Computed values

crystal; space group; system; method; remark; result
a-InGaZnO (In:Ga:Zn = 2:1:2); -; O atom (bonded to 3 In and 1 Ga at 1.95 to 2.34 Å), melt-quench model no. 2, without defects; LAK on r2SCAN geometries; "such values missed their lab check; a learned potential made the glass"; ¹⁷O quadrupolar coupling constant C_Q -1.06 MHz
GaZr; I4_1/amd, #141; r2SCAN-relaxed structure; r2SCAN + Boltzmann transport with a constant mean free path; not checked against measurements; "relative resistivity change in a transverse magnetic field (orbital effect, averaged over three axes, B times mean free path of 100 T nm) 1.0 %; relative resistivity change in a transverse magnetic field (orbital effect, averaged over three axes, B times mean free path of 1000 T nm) 41 %; three-axis-averaged longitudinal orbital magnetoresistance at Bλ = 100 T·nm 0.35 %; three-axis-averaged longitudinal orbital magnetoresistance at Bλ = 1000 T·nm 11 %"
sinoite (Si2ON2); -; P at the O position; r²SCAN; -; "Bader charge of the P atom in charge state +3 0.58 e; Bader charge of the P atom in charge state +2 -0.06 e; Bader charge of the P atom in charge state +1 -0.82 e; Bader charge of the P atom in charge state 0 -1.32 e; Bader charge of the P atom in charge state -1 -1.87 e"
initially bare Mo(100), after adsorbing 7.6 S per nm²; -; reaction S(g) → S(surface), 0.79 nm² cell; RPBE//r2SCAN+rVV10; "r2SCAN+rVV10 missed its lab check; r2SCAN+rVV10's magnetism here may be an artefact"; mean energy change of the reaction on going from zero to this coverage -5.50 eV
fluorite-type CoSi2; -; Au–vacancy pair moving on the Co sublattice, path: the lowest for long-range travel; PBEsol; not checked against measurements; "migration energy Em at ΔV/V0 = -1.5% (hydrostatic) 2.459 eV; migration energy Em at ΔV/V0 = +1.5% (hydrostatic) 2.302 eV; lowest migration barrier over all orientations under -2% biaxial strain in the (001) plane 2.405 eV; lowest migration barrier over all orientations under +2% biaxial strain in the (001) plane 2.348 eV; migration energy at -1% strain under uniaxial stress along [100], most favorable orientation 2.397 eV; migration energy at +1% strain under uniaxial stress along [100], most favorable orientation 2.339 eV"
C; Fd-3m; Ni on C's site, charge -1, 3 unpaired electrons; PBEsol; "its small supercell probably lowers the symmetry; from a small supercell, whose images affect the defect strongly"; "Ni-C bond length (4 nearest C atoms) 1.76 Å; Ni–C bond-stretching force constant (4 nearest C neighbours) 22.8 eV/Å²"
rutile-based superlattice of TiO2 and GeO2 layered parallel to the (110) plane; -; 2 and 1 cation planes in turn, stress-free, space group Cmmm, the ideal rutile cell's axes a ≤ b, single domain at 0 K and fixed strain; r2SCAN+rVV10 with PBEsol's Born charges and ε∞; "this method missed its lab check; undoped rutile TiO2 comes out much too soft"; "min. principal dielectric constant (static) 37.8; principal static dielectric constant ε2 (ε1 ≤ ε2 ≤ ε3) 73.8; static relative permittivity εr (maximum principal value) 174"
amorphous HfO2 surface with an OH density of 6.7 nm⁻²; -; "reaction O-[C3H9Si]* + Hf(NMe2)4 → O-Hf(NMe2)3* + [C3H9Si]NMe2 (Hf(NMe2)4 = tetrakis(dimethylamido)hafnium) at a full inhibitor layer of hexamethyldisilazane (bound by SiMe3(NHSiMe3) + H* → SiC3H9* + SiC3H11N; 2.5 per nm²), 1.19 nm² of surface per supercell"; HSE06-D3(BJ)//r2SCAN+rVV10; "not checked against measurements; an unconfirmed saddle; one patch of a glass that a learned potential made; other bonds change too"; "ΔETS (vs. separated reactants) 0.89 eV; activation energy from the adsorbed state 1.81 eV"
amorphous InGaZnO4 (cooled at 3 K/ps); -; "O atom (bonded to 1 In, 1 Ga and 2 Zn; 3.25 Å from the defect) at an O vacancy (charge 0; the missing O was bonded to 2 Ga and 2 Zn; nearest metals Ga at 1.5 Å, Zn at 1.8 Å, Zn at 1.9 Å, Ga at 2.4 Å and Zn at 3.5 Å)"; r²SCAN; "not checked against measurements; a learned potential made the glass; with the core hole its sign may differ"; "initial-state contribution to the O 1s binding energy shift from the average over O atoms in the defect-free film 0.11 eV; initial-state ΔBE(O 1s) vs. the same atom without the defect -0.05 eV"
amorphous In-Ga-Zn oxide (In:Ga:Zn = 3:1:1); -; "In atom (bonded to 5 O; 2.23 Å from the defect) at an O vacancy (charge +2; the missing O was bonded to 3 In; nearest metals In at 2.2 Å, In at 2.2 Å, In at 2.7 Å, In at 3.4 Å and In at 3.6 Å)"; r²SCAN; "such values missed their lab check, which had only other elements; a learned potential made the glass; includes a lasting rearrangement of the glass; the sign means little, as η is near 1"; "C_Q (e²qQ/h) of ¹¹⁵In -243 MHz; quadrupole asymmetry parameter η 0.93"
methanol on clean Ru(0001); -; non-dissociative adsorption, θ = 0.99 nm⁻²; r2SCAN+rVV10; -; "sum of the net atomic Bader charges over the adsorbate 0.02 e; work function shift upon adsorption -0.80 eV"
Si; -; S-vacancy pair (S_Si–V_Si), charge -1, spin 1/2, about Cs symmetry, nucleus: Si with 4 Si at 2.37 to 2.43 Å, 2.43 Å from the atom with the most spin, mean of 2 alike; HSE06; sensitive to the k-mesh; "net unpaired spin inside the atomic Voronoi polyhedron 0.067 electrons; spin-up minus spin-down s occupation in the atom's PAW sphere 0.007 electrons; p-orbital spin population in the atom's PAW sphere 0.017 electrons; integrated d spin density inside the atomic PAW sphere 0.003 electrons"
exchange reaction RuF5(g) + SiH2Cl2(g) → RuHF4(g) + SiHCl2F(g); -; -; ωB97M-V//ωB97X-D3(BJ); not checked against measurements; activation enthalpy ΔH‡ at 298 K (quartet pathway, relative to isolated reactants) -50.7 kJ/mol
amorphous In-Ga-Zn oxide (In:Ga:Zn = 1:2:1); -; "13 non-hydroxyl O atoms (those within 4 Å of the defect) at interstitial H (charge +1; as a hydroxyl; nearest metals Ga at 2.5 Å, In at 2.7 Å, Zn at 2.7 Å, In at 2.9 Å and Ga at 2.9 Å)"; r²SCAN; "not checked against measurements; a learned potential made the glass; without the cell's charged background, about 0.2 eV higher per unit of positive charge"; mean O 1s binding energy shift in the initial-state approximation, relative to the same atoms without the defect 0.02 eV
wurtzite-structure ZnO containing 4.17 at.% lithium and 4.17 at.% indium relative to total cations; -; zero stress, one Zn44Li2In2O48 special quasirandom structure (SQS), single-domain; r²SCAN; the same calculation in r2SCAN+rVV10 missed its lab check; "33 component of the piezoelectric strain tensor d 13.4 pm/V; 31 component of the piezoelectric strain tensor d -6.5 pm/V; 15 component of the piezoelectric strain tensor d -13.6 pm/V; effective piezoelectric coefficient d33,f of a clamped film along c 6.62 pm/V"
(100) surface of HfF4; -; reaction Hf* + 4 F* + Hacnac(g) → Hf vacancy + HfF3(acnac)(g) + HF(g) (acnac = 4-iminopent-2-en-2-olate) at a top Hf atom (originally bonded to 6 F), periodic surface cell, 1.52 nm² in area; ωB97M-V//r2SCAN+rVV10; r2SCAN+rVV10 missed its lab check on which materials etch; overall reaction energy per atom removed 3.38 eV